Calculated properties

compound  case  functional  result
Ru(NH$_{2}$)$_{2}$Cl$_{2}$ + NH$_{3}$ → Ru(NH$_{2}$)$_{3}$Cl + HCl (gas-phase protonolysis)  -  ωB97X-D3(BJ)  Ru-N distance (new bond in the first product) 1.85 Å; Ru-N Mayer bond order (new bond in the first product) 1.09; Hirshfeld charge on the Ru in the first product 0.61 e; H-Cl distance (new bond in the second product) 1.28 Å; H-Cl Mayer bond order (new bond in the second product) 0.99
product complex of the gas-phase silylation Ru(Me-amd)2(CO)2 + SiH2Cl2 → Ru(Me-amd)(SiHCl2)(CO)2 + HMe-amd  singlet; HMe-amd: N,N'-dimethylacetamidine, Me-amd: N,N'-dimethylacetamidinate  ωB97X-D3(BJ)  Ru-N distance (bond that the reaction breaks) 2.16 Å; Ru-N Mayer bond order (bond that the reaction breaks) 0.40; H-Si distance (bond that the reaction breaks) 2.91 Å; H-Si Mayer bond order (bond that the reaction breaks) 0.00; Ru-Si distance (bond that the reaction forms) 2.33 Å; Ru-Si Mayer bond order (bond that the reaction forms) 0.96